Compound; Symmetry; Theory; Result
elpasolite Cs2NaScF6; -; r²SCAN; "mean Bader charge on cesium atoms 0.91 e; mean Bader charge on sodium atoms 0.91 e; mean Bader charge on scandium atoms 2.23 e; mean Bader charge on fluorine atoms -0.83 e"
U3Ni3Sn4; I-43d, #220; r²SCAN; "mean Bader charge on uranium atoms 1.35 e; mean Bader charge on nickel atoms -0.85 e; mean Bader charge on tin atoms -0.38 e"
YScBr6; C2; r²SCAN+rVV10; "mean Bader charge on yttrium atoms 2.09 e; mean Bader charge on scandium atoms 1.92 e; mean Bader charge on bromine atoms -0.67 e"
Ti2Co5GaB2; P4/mbm; r²SCAN; "mean Bader charge on titanium atoms 1.51 e; mean Bader charge on cobalt atoms -0.42 e; mean Bader charge on gallium atoms 0.13 e; mean Bader charge on boron atoms -0.54 e"
Y6NiAs2; P-62m, #189; r²SCAN; "mean Bader charge on yttrium atoms 1.20 e; mean Bader charge on nickel atoms -2.86 e; mean Bader charge on arsenic atoms -2.16 e"
La3GaSi; P2_1/m, #11; r²SCAN; "mean Bader charge on lanthanum atoms 1.03 e; mean Bader charge on gallium atoms -1.39 e; mean Bader charge on silicon atoms -1.69 e"
SrPdAl2; Cmcm; r²SCAN; "mean Bader charge on strontium atoms 1.34 e; mean Bader charge on palladium atoms -3.03 e; mean Bader charge on aluminum atoms 0.84 e"
V6IrAl; Pm-3; r²SCAN; "mean Bader charge on vanadium atoms 0.45 e; mean Bader charge on iridium atoms -2.44 e; mean Bader charge on aluminum atoms -0.26 e"
IrInGa2; Cmcm, #63; r²SCAN; "mean Bader charge on iridium atoms -1.36 e; mean Bader charge on indium atoms 0.69 e; mean Bader charge on gallium atoms 0.34 e"
NaLi2CuH4; I-42m; r²SCAN; "mean Bader charge on sodium atoms 0.83 e; mean Bader charge on lithium atoms 0.87 e; mean Bader charge on copper atoms 0.11 e; mean Bader charge on hydrogen atoms -0.67 e"
Ba2RhPtGa6; R-3m; r²SCAN; "mean Bader charge on barium atoms 1.23 e; mean Bader charge on rhodium atoms -1.04 e; mean Bader charge on platinum atoms -1.38 e; mean Bader charge on gallium atoms -0.01 e"
Ca2Mn3O8; C2/m, #12; r²SCAN+U; "mean Bader charge on calcium atoms 1.62 e; mean Bader charge on manganese atoms 2.00 e; mean Bader charge on oxygen atoms -1.16 e"
GdHIF; R-3m; r²SCAN+rVV10; "mean Bader charge on gadolinium atoms 2.04 e; mean Bader charge on hydrogen atoms -0.63 e; mean Bader charge on iodine atoms -0.59 e; mean Bader charge on fluorine atoms -0.82 e"
Na2HPO3; P2_1/c, #14; r²SCAN; "mean Bader charge on sodium atoms 0.89 e; mean Bader charge on hydrogen atoms -0.62 e; mean Bader charge on phosphorus atoms 3.66 e; mean Bader charge on oxygen atoms -1.60 e"
NiRh6Ir5; Cmmm; r²SCAN; "mean Bader charge on nickel atoms 0.23 e; mean Bader charge on rhodium atoms 0.07 e; mean Bader charge on iridium atoms -0.13 e"
CdGeO3 ilmenite; -; r²SCAN; "mean Bader charge on cadmium atoms 1.34 e; mean Bader charge on germanium atoms 2.51 e; mean Bader charge on oxygen atoms -1.28 e"
Co19Ge12; P1, #1; r²SCAN; "mean Bader charge on cobalt atoms -0.03 e; mean Bader charge on germanium atoms 0.05 e"
HfRu5Al4; P4/mmm; r²SCAN; "mean Bader charge on hafnium atoms 1.56 e; mean Bader charge on ruthenium atoms -1.90 e; mean Bader charge on aluminum atoms 1.98 e"
AgGa5Se4S4; P-42m, #111; r²SCAN; "mean Bader charge on silver atoms 0.33 e; mean Bader charge on gallium atoms 1.20 e; mean Bader charge on selenium atoms -0.69 e; mean Bader charge on sulfur atoms -0.89 e"
RbNaVI6; P312, #149; r²SCAN+U+rVV10; "mean Bader charge on rubidium atoms 0.83 e; mean Bader charge on sodium atoms 0.86 e; mean Bader charge on vanadium atoms 1.52 e; mean Bader charge on iodine atoms -0.53 e"
LaEuRu4Si4; P4/mmm, #123; r²SCAN; "mean Bader charge on lanthanum atoms 1.60 e; mean Bader charge on europium atoms 1.43 e; mean Bader charge on ruthenium atoms -1.01 e; mean Bader charge on silicon atoms 0.25 e"
CeNbO4; I41/a; r²SCAN+U; "mean Bader charge on cerium atoms 2.24 e; mean Bader charge on niobium atoms 2.76 e; mean Bader charge on oxygen atoms -1.25 e"
Ag2GeP2; I-42d, #122; r²SCAN; "mean Bader charge on silver atoms 0.21 e; mean Bader charge on germanium atoms 0.79 e; mean Bader charge on phosphorus atoms -0.61 e"
SrBi2O4; I4_1, #80; r²SCAN; "mean Bader charge on strontium atoms 1.66 e; mean Bader charge on bismuth atoms 1.77 e; mean Bader charge on oxygen atoms -1.30 e"